DFT results

| Compound | Symmetry | Method | Result |
|---|---|---|---|
| CsBiCuF6 | P1 | r2SCAN meta-GGA | magnetisation 0.066 T |
| Ba6Au2In | Immm | r2SCAN meta-GGA | magnetisation 0.009 T; spin polarisation at Fermi level -6 % |
| Eu3O4Br | No. 63 | r2SCAN meta-GGA | magnetisation 1.43 T |
| La8CoNi2 | No. 12 | r2SCAN meta-GGA | magnetisation 0.008 T; spin polarisation at Fermi level 5 % |